Calculated properties

CCHCCHC* dissociation into CCHC* and CHC* on Ni(111)
functional: RPBE//rev-vdW-DF2
activation barrier from the adsorbed reactant: 1.53 eV

reaction HCl* → Cl* + H* on Mo/Si-terminated tetragonal MoSi2(110)
functional: optB88-vdW//rev-vdW-DF2
remark: the same calculation in rev-vdW-DF2 missed its lab check; the saddle is mainly another motion than the bond's breaking
activation barrier from the adsorbed reactant: 0.04 eV
energy of the transition state relative to the gas-phase reactant: -0.47 eV

surface reaction RhH* → Rh* + H* on the Si-terminated MnP-type RhSi(011) surface (axes b < a < c)
functional: r2SCAN+rVV10//rev-vdW-DF2
remark: the same calculation in rev-vdW-DF2 missed its lab check
activation barrier from the adsorbed reactant: 0.74 eV

Al(C₂H₅)₃Br(ads) → Al(C₂H₅)₂Br(ads) + C₂H₅(ads) on Al₃Ta(110) with Al termination
functional: optB88-vdW//rev-vdW-DF2
remark: the same calculation in rev-vdW-DF2 missed its lab check; only an estimate, as no saddle converged
activation barrier from the adsorbed reactant: 0.39 eV

transfer of one hydrogen atom from adsorbed CH₂NH to the Mo/N-terminated β-Mo₂N(001) surface to leave adsorbed CHNH
functional: RPBE//rev-vdW-DF2
activation barrier from the adsorbed reactant: 0.42 eV
energy of the transition state relative to the gas-phase reactant: -1.07 eV

H loss from AlH(N(CH₃)₂)* to form Al(N(CH₃)₂)* + H* on CoAl(110) (Al/Co-terminated)
functional: RPBE//rev-vdW-DF2
activation barrier from the adsorbed reactant: 0.03 eV

reaction Al(acac)(CH3)* → Al(CH3)* + acac* on Cu(111), acac: acetylacetonate
functional: rev-vdW-DF2
remark: this method missed its lab check
activation barrier from the adsorbed reactant: 1.98 eV

reaction Ir(EtCp)(cod)* → Ir(cod)* + (EtCp)* on Al/Ir-terminated IrAl(110), cod: 1,5-cyclooctadiene
functional: optB88-vdW//rev-vdW-DF2
remark: the same calculation in rev-vdW-DF2 missed its lab check; the saddle is mainly another motion than the bond's breaking
activation barrier from the adsorbed reactant: 1.28 eV
energy of the transition state relative to the gas-phase reactant: 0.15 eV

c-[C(CHC)CCHCHCH]* → CCHCHCHCCHC* on Rh(211)
functional: rev-vdW-DF2
remark: this method missed its lab check
activation barrier from the adsorbed reactant: 0.97 eV

the reaction Al(CH3CH(CH2)CH3)I* → Al(CH3CH(CH2)CH3)* + I* on Al-terminated θ-CuAl2(001)
functional: r2SCAN+rVV10//rev-vdW-DF2
remark: the same calculation in rev-vdW-DF2 missed its lab check
activation barrier from the adsorbed reactant: 0.42 eV

dissociation of adsorbed CHNH into adsorbed HCN and H on Ru(0001)
functional: r2SCAN+rVV10//rev-vdW-DF2
remark: the same calculation in rev-vdW-DF2 missed its lab check
activation barrier from the adsorbed reactant: 1.31 eV

decomposition of adsorbed SiCl₃CH₂CHCH₂ to adsorbed CH₂CHCH₂ and adsorbed SiCl₃ on Co/Si-terminated CoSi₂(110)
functional: r2SCAN+rVV10//rev-vdW-DF2
remark: the same calculation in rev-vdW-DF2 missed its lab check; only an estimate, as no saddle converged
activation barrier from the adsorbed reactant: 1.15 eV
energy of the transition state relative to the gas-phase reactant: -0.47 eV

the reaction AlH(CH3)Cl* → AlHCl* + CH3* on Al/Rh-terminated RhAl(110)
functional: r2SCAN+rVV10//rev-vdW-DF2
remark: the same calculation in rev-vdW-DF2 missed its lab check
activation barrier from the adsorbed reactant: 0.59 eV
energy of the transition state relative to the gas-phase reactant: -2.39 eV

CH₂C(CH₂)C(CH₂)CH₂_ads → CH₂C(CH)C(CH₂)CH₂_ads + H_ads on aluminum-terminated RuAl(100)
functional: RPBE//rev-vdW-DF2
activation barrier from the adsorbed reactant: 1.95 eV

SiClF₂* → SiClF* + F* on the Ni/Si-terminated NiSi(010) surface (lattice parameters b < a < c)
functional: r2SCAN+rVV10//rev-vdW-DF2
remark: the same calculation in rev-vdW-DF2 missed its lab check
activation barrier from the adsorbed reactant: 0.47 eV

the reaction Mo(CO)(NO)* → Mo(NO)* + CO* on Mo(111)
functional: optB88-vdW//rev-vdW-DF2
remark: the same calculation in rev-vdW-DF2 missed its lab check
activation barrier from the adsorbed reactant: 0.56 eV

elementary step CH₃CH(CH₃)NC(CH₃)N* → CH₃C(CH₃)NC(CH₃)N* + H* at the Al/Ni-terminated (110) surface of NiAl
functional: rev-vdW-DF2
remark: this method missed its lab check
activation barrier from the adsorbed reactant: 1.01 eV

c-[CCHCHCHCH]* → CHCHCHCHC* on Ir(111)
functional: optB88-vdW//rev-vdW-DF2
remark: the same calculation in rev-vdW-DF2 missed its lab check
activation barrier from the adsorbed reactant: 0.92 eV

dissociation step AlH(N(CH₃)₂)(ad) → AlH(ad) + N(CH₃)₂(ad) on the Al-terminated Al₃Ti(110) slab
functional: r2SCAN+rVV10//rev-vdW-DF2
remark: the same calculation in rev-vdW-DF2 missed its lab check
activation barrier from the adsorbed reactant: 0.90 eV

the reaction CHNH* → HCN* + H* on Si-terminated IrSi(011) (axes b < a < c)
functional: RPBE//rev-vdW-DF2
activation barrier from the adsorbed reactant: 1.73 eV

SiCl₃F_ads → SiCl₃_ads + F_ads on silicon-terminated NiSi₂(111)
functional: optB88-vdW//rev-vdW-DF2
remark: the same calculation in rev-vdW-DF2 missed its lab check; only an estimate, as no saddle converged
activation barrier from the adsorbed reactant: 0.80 eV
energy of the transition state relative to the gas-phase reactant: 0.31 eV

the reaction Si3H8* → SiH3SiH2SiH2* + H* on Ni-terminated δ-Ni2Si(100) (axes b < a < c)
functional: RPBE//rev-vdW-DF2
remark: an adsorbate has partly split; the barrier may be too low, as DFT didn't follow the whole path; it probably has a faster way to split
activation barrier from the adsorbed reactant: 0.03 eV

cyclo[C(CH₃)(SiI)CHCHCHCH]* decomposition to adsorbed methylcyclopentadienyl and SiI* over Si-terminated PtSi(011) (indexed with b < a < c)
functional: optB88-vdW//rev-vdW-DF2
remark: the same calculation in rev-vdW-DF2 missed its lab check; the saddle is mainly another motion than the bond's breaking; further bonds break past the saddle
activation barrier from the adsorbed reactant: 0.84 eV

the reaction cyclo[CH(SiCl3)CHCHCHCH]* → (Cp)* + SiCl3* on Si-terminated Mo3Si(110)
functional: optB88-vdW//rev-vdW-DF2
remark: the same calculation in rev-vdW-DF2 missed its lab check
activation barrier from the adsorbed reactant: 0.50 eV
energy of the transition state relative to the gas-phase reactant: -0.39 eV